Calculated properties

r2SCAN+D3(BJ)-ATM gives ordered Cd$_{0.75}$Hg$_{0.25}$S$_{0.75}$Te$_{0.25}$ in Cm an electron band mass of 0.10 m₀.

DD-RSH-CAM gives α-quartz GeO$_2$ ((0001) in-plane biaxial strain of +1.5%) a calculated band gap of 7.95 eV. In the lab, unstrained GeO2 (hexagonal, quartz type, P3121) shows a band gap of 6.6 eV.